DFT results

Q: What does MACE-MPA-0 (machine-learned potential) give for Ti$_4$CdAg (Pmmn, #59)?
A: The bulk modulus K is 101 GPa.

Task: estimate the MACE-MPA-0 (machine-learned potential) result for MgNi$_2$Si$_2$ (Cmcm, #63).
Answer: bulk modulus K 116 GPa

Task: estimate the PET-OMat-S (machine-learned potential) result for Au$_5$AgP (P4/mmm, #123).
Answer: bulk modulus K 111 GPa

Task: estimate the PET-OMAD-S (machine-learned potential) result for SrCaAu$_2$Ga$_2$ (P$\bar{3}$m1, #164).
Answer: bulk modulus K 57 GPa

Q: What does MACE-MPA-0 (machine-learned potential) give for Zr$_2$Fe$_2$GeSb (I$\bar{4}$2d, #122)?
A: The bulk modulus K is 132 GPa.

Task: estimate the PET-OMat-S (machine-learned potential) result for Nb$_4$Al$_2$CN (P$\bar{3}$1m, #162).
Answer: bulk modulus K 166 GPa

Q: What does r²SCAN give for CaZnBiSb (I4/mmm, #139) (in the SrZnBiSb lattice)?
A: The bulk modulus K is 30 GPa.

Task: estimate the GGA-PBEsol result for Sb2AlNAs2 (P-3m1).
Answer: bulk modulus K 99 GPa